Computed values

Compound & Space group & System & Functional & Remark & ²⁷Al C_Q [MHz] & Integrated spin magnetization in the atom's Voronoi volume [electrons] \\
\hline
wurtzite aluminum nitride & - & B-B pair (B_{Al}–B_{Al}), charge -1, spin 1/2, about C1 symmetry, nucleus: Al with 4 N at 1.89 to 1.94 Å, 2.47 Å from the atom with the most spin & PBEsol on HSE06 geometries & this charge is never the stable one & -1.99 & 0.069 \\
alpha-Al2O3 & R-3c & vanadium (V, which isn't a vacancy) on Al's site, charge -1, spin 3/2, about C3 symmetry, nucleus: Al with 6 O at 1.88 to 1.96 Å, 2.63 Å from the atom with the most spin & DD-PBE0 on HSE06 geometries & - & 1.54 & 0.005 \\